Simulation summary

| formula | symmetry | system | functional | remark | ΔEf [eV] |
|---|---|---|---|---|---|
| As3Ga7P3Sb | Cm, monoclinic | Vac_Ga× defect (site 6 of 7), 42 atoms per supercell, pure elements as reference | DFT-PBEsol | doubtful: it relaxed to a cell whose proportions differ from the given one's by over 8% | 3.10 |
| Mg2RhAl3 | P63/mmc | neutral Al-on-Rh antisite, 36-atom cell, from the pure elements | DFT-PBEsol | - | 2.17 |
| CaPd7 | Fm-3m, cubic | Vac_Pd× defect (next to 2 Ca and 10 Pd), 32-atom simulation cell, Pd-rich chemical potentials | DFT-PBEsol | doubtful | 1.16 |
| Ca2MnN4W | Pmn21, orthorhombic | Mn_Ca× defect, 32 atoms per supercell, pure elements as reference | hybrid DFT (HSE06) | - | 1.64 |
| CaH4O4P2 | C2/c, monoclinic | Vac_H× defect (site 1 of 2), 66 atoms per supercell, pure elements as reference | r2SCAN+rVV10 | doubtful: it includes the strain energy of another functional's geometry | 1.55 |
| AsMnRu2 | P4/mmm, tetragonal | Vac_Mn× defect, 32 atoms per supercell, pure elements as reference | DFT-PBEsol | - | 0.56 |
| Au2Pd3Pt | P4/mmm, tetragonal | Vac_Au× defect, 24 atoms per supercell, pure elements as reference | DFT-PBEsol | - | 1.44 |
| Al3As6Ga5Sb2 | Pm, monoclinic | Al_Sb× defect (next to 1 Al and 3 Ga), 32 atoms per supercell, pure elements as reference | r2SCAN+D3(BJ) | doubtful: it includes the strain energy of another functional's geometry | 2.03 |
| Mo3NbSe8 | P-6m2, hexagonal | Vac_Mo× defect (site 1 of 2), 36 atoms per supercell, pure elements as reference | DFT (LDA) | doubtful: it includes the strain energy of another functional's geometry | 5.60 |
| AsIn3PSb | P-4m2, tetragonal | Vac_In× defect (next to 2 As and 2 P), 24 atoms per supercell, pure elements as reference | r2SCAN+D3(BJ) | doubtful: it includes the strain energy of another functional's geometry | 4.26 |
| CoFeSb2Ti2 | P-4m2, tetragonal | Fe_Sb× defect, 24 atoms per supercell, pure elements as reference | r2SCAN+rVV10 | doubtful | 3.19 |
| AlFe2Ti | P4/mmm, tetragonal | Vac_Fe× defect, 32 atoms per supercell, pure elements as reference | r2SCAN+rVV10 | doubtful: it includes the strain energy of another functional's geometry | 1.08 |